Calculated properties

At the rev-vdW-DF2 level, RhBa (P6_3/mmc, hexagonal) shows a net magnetic moment μ of 0.0 Bohr magnetons per atom. At the DFT (r2SCAN) level, Bi6Ca4O13 (Amm2, orthorhombic) shows a net magnetic moment μ of 0.0 Bohr magnetons per atom. According to r²SCAN+rVV10, Ni3Zr3Sb4 (I-43d, cubic) has a net magnetic moment μ of 0.0 Bohr magnetons per atom. At the r²SCAN+U+rVV10 level, CuRbO (I4/mmm, tetragonal) shows a net magnetic moment μ of 0.0 Bohr magnetons per atom. According to DFT (r2SCAN), AlScO3 (R3c, rhombohedral) has a net magnetic moment μ of 0.0 Bohr magnetons per atom. According to r²SCAN+rVV10, Ba3Zr2S7 (I4/mmm) has a net magnetic moment μ of 0.0 Bohr magnetons per atom. At the HSE06+D3 level, As4Te3S3 (Pmc21) shows a net magnetic moment μ of 0.0 Bohr magnetons per atom. At the DFT (r2SCAN) level, MnLiN2 (I-42d, tetragonal) shows a net magnetic moment μ of 0.0 Bohr magnetons per atom. According to DFT (r2SCAN), Cd2Ca5 (Ibam, orthorhombic) has a net magnetic moment μ of 0.0 Bohr magnetons per atom. According to DFT (r2SCAN), Ti5N2 (C2/c, monoclinic) has a net magnetic moment μ of 0.0 Bohr magnetons per atom. At the DFT (r2SCAN) level, La2CN3Cl (Cmmm, orthorhombic) shows a net magnetic moment μ of 0.0 Bohr magnetons per atom. According to DFT (PBEsol), Ti2CN (Imma, orthorhombic) has a net magnetic moment μ of 0.0 Bohr magnetons per atom. According to DFT (r2SCAN), LaCd2Al3 (P6/mmm) has a net magnetic moment μ of 0.0 Bohr magnetons per atom. According to r²SCAN+U, Li4CuNi3(PO4)4 (Pm) has a net magnetic moment μ of 0.0 Bohr magnetons per atom. According to DFT (r2SCAN), Ga4Rh5Fe (R-3m, rhombohedral) has a net magnetic moment μ of 0.0 Bohr magnetons per atom. According to DFT (r2SCAN), Ga3NiHf2 (R-3m, rhombohedral) has a net magnetic moment μ of 0.0 Bohr magnetons per atom. At the DFT (r2SCAN) level, RuY2Ge2 (C2/m, monoclinic) (remark: the magnetic order is undecided) shows a net magnetic moment μ of 0.0 Bohr magnetons per atom. At the DFT (r2SCAN) level, Pd8BaAs4 (I4/m, tetragonal) shows a net magnetic moment μ of 0.0 Bohr magnetons per atom. At the DFT (r2SCAN) level, CoOs3 (Pm-3m) shows a net magnetic moment μ of 0.0 Bohr magnetons per atom. According to DFT (r2SCAN), NiBiIO6 (P-31c, trigonal) has a net magnetic moment μ of 0.0 Bohr magnetons per atom. According to DFT (r2SCAN), TiBi2O5 (Cmc2_1, orthorhombic) has a net magnetic moment μ of 0.0 Bohr magnetons per atom. According to DFT (r2SCAN), HfTiN (I41md) has a net magnetic moment μ of 0.0 Bohr magnetons per atom. According to DFT (r2SCAN), Zr2SiSb3 (P-4m2, tetragonal) has a net magnetic moment μ of 0.0 Bohr magnetons per atom. At the r²SCAN+rVV10 level, HgRbCl3 (Pnma, orthorhombic) shows a net magnetic moment μ of 0.0 Bohr magnetons per atom. At the r²SCAN+rVV10 level, SnCdTl2Te4 (I-42m, tetragonal) shows a net magnetic moment μ of 0.0 Bohr magnetons per atom. At the DFT (r2SCAN) level, D03 GaFe3 shows a net magnetic moment μ of 1.9 Bohr magnetons per atom. According to DFT (r2SCAN), H10B2N2 (Pc) has a net magnetic moment μ of 0.0 Bohr magnetons per atom. At the DFT (r2SCAN) level, 2H-Si shows a net magnetic moment μ of 0.0 Bohr magnetons per atom. At the r²SCANh level, zircon-type DyAsO4 (remark: 4f moments left out) shows a net magnetic moment μ of 0.0 Bohr magnetons per atom. At the DFT (r2SCAN) level, Th3SmN4 (Pm-3m, cubic) (remark: 4f moments left out) shows a net magnetic moment μ of 0.0 Bohr magnetons per atom. According to r²SCAN+rVV10, Cu2SrGeS4 (P3_221, trigonal) has a net magnetic moment μ of 0.0 Bohr magnetons per atom. At the r²SCAN+U level, V2F7 (C2/c, monoclinic) shows a net magnetic moment μ of 0.0 Bohr magnetons per atom.